Simulation summary

- Cu3KSe2 in C2/m, #12, neutral selenium vacancy (6-fold site), 36-atom supercell, referenced to the pure elements: HSE06 (remark: doubtful: it includes the strain energy of another functional's geometry) defect formation enthalpy ΔH_f 2.60 eV
- Ga2O3 in P6_3/mmc, #194, neutral oxygen vacancy (4-fold site), O-rich limit, 40-atom supercell: PBEsol defect formation enthalpy ΔH_f 4.40 eV
- In7AlP4As4 in Cmm2, neutral P-on-As antisite (next to 4 In), 32-atom cell, from the pure elements: r2SCAN+D3(BJ)-ATM defect formation enthalpy ΔH_f -0.01 eV
- Pt7CaBa2B2 in C2/m, #12, neutral interstitial platinum, 36-atom supercell, referenced to the pure elements: r2SCAN defect formation enthalpy ΔH_f 3.80 eV